{"formula": "A-type lanthanum sesquioxide", "case": "Fe incorporated on the La sublattice (Fe(La)), spin magnetic moments of 6 and 5 μB in charge states +1 and 0, respectively", "xc": "r²SCAN", "remark": "the spin is unsure; the host itself traps this carrier about as well; this method missed its lab check", "(+/0) CTL above the VBM [eV]": 0.06, "donor ionization energy (+/0) [eV]": 4.16}